First-principles data

WS3 (P-42_1m, No. 113)
functional: LDA
remark: doubtful: it includes the strain energy of another functional's geometry
formation energy: -0.22 eV per atom

ordered Sc0.875Al0.125N (C2/m, No. 12)
functional: r2SCAN
mean electron effective mass: 0.28 electron masses

Bi2Mn2Ba (I4/mmm, No. 139), (100) in-plane biaxial strain of +3.6%, no out-of-plane cell relaxation
functional: LDA
net magnetic moment: 0.00 μB per atom

Ru2SnSeS2 (Pc), +1% uniaxial strain along [010]
functional: PET-MAD-S 1.6 (machine-learned potential)
energy relative to the unstrained cell: 1.277 meV/atom
uniaxial stress, positive in tension: 2.283 GPa

InAgTe2 (P-4m2, No. 115)
functional: PBEsol
lowest optical phonon at the zone centre (negative if imaginary): 31.32 cm⁻¹

ordered Na0.5Li0.5Te (P6_3/mmc, No. 194)
functional: PBEsol
volume: 27.4 Å³ per atom

Li2S (P63/mmc)
functional: PBEsol+U
shear modulus (Hill average): 20.78 GPa
Young's modulus (Hill average): 53.66 GPa
Poisson's ratio (Hill average): 0.291
longitudinal speed of sound in a polycrystal: 6.158 km/s
transverse speed of sound in a polycrystal: 3.344 km/s

NiFeMn2 (P2/m, No. 10), biaxially strained by +0.8% in the (001) plane
functional: r2SCAN
remark: doubtful
energy relative to the unstrained cell: 1.356 meV/atom
mean in-plane stress, positive in tension: 2.155 GPa